Computed values

r2SCAN predicts that TiPtSi$_{2}$ (space group Pmmm, No. 47) (-3% uniaxial strain along [010], other dimensions held) has a DOS within ~0.2 eV of E$_{F}$ of 0.516 states/eV per atom, a mean Fermi speed of 5.010 10⁵ m/s, a total energy per atom referenced to zero strain of 10.24 meV/atom and a uniaxial tensile stress (negative in compression) of -7.648 GPa.
r2SCAN gives MgGa$_{2}$ (space group I4/mmm, No. 139) a DOS within ~0.2 eV of E$_{F}$ of 0.347 states/eV per atom, a shear modulus (VRH average) of 6.67 GPa, an E$_{Hill}$ of 19.25 GPa, an elastic tensor component C$_{11}$ of 84.83 GPa, an elastic tensor component C$_{12}$ of 36.66 GPa and an elastic tensor component C$_{13}$ of 39.49 GPa.
HSE06 predicts that WTlCl$_{6}$ (space group F$\bar{4}$3m, No. 216) has a DOS within ~0.2 eV of E$_{F}$ of 0.997 states/eV per atom.
r2SCAN gives MoRh$_{3}$Al$_{2}$ (space group P4/mmm, No. 123) (-1.5% uniaxial strain along [001]) (remark: doubtful: the average over energy may be far from the value at the Fermi level itself, and can even change the other way) a DOS within ~0.2 eV of E$_{F}$ of 0.312 states/eV per atom.